Computed values

Crystal  Symmetry  Theory  Result
(010)-oriented orthorhombic tin tungstate surface  -  r²SCAN  adsorption energy of CO by the try's functional -0.09 eV; adsorption energy of H2O by the try's functional -0.56 eV; adsorption energy of CO less that of H2O by the try's functional 0.47 eV
(0001)-oriented Br6 Mg1 Nb1 surface  P3̄1c, no. 163  r2SCAN+rVV10  adsorption energy of CO by the try's functional -0.095 eV; length of the adsorbed CO's bond 1.127 Å